Simulation summary

Q: What does r2SCAN+U give for TiVF₈ (space group P4/mmm)?
A: The density is 3.38 g/cm^3.

Q: What does DFT-r2SCAN give for ScCo₄Zn (space group F-43m)?
A: The density is 7.44 g/cm^3, the cohesive energy of the solid is 4.23 eV/atom and the density of states at the Fermi level is 0.981 per eV per atom.

Q: What does a study of an altermagnet's splitting in HSE06 (with r2SCAN+U+rVV10's k-mesh correction) give for InCrCl₃ (space group Cc) (remark: from a coarse k-mesh)?
A: The mean AM spin splitting at the HSE06 level is 0.064 eV.

Task: estimate the DFT-r2SCAN result for LiSr₂Nb₃O₁₀ (space group I-4m2).
Answer: net magnetization 0.00 Bohr magnetons per atom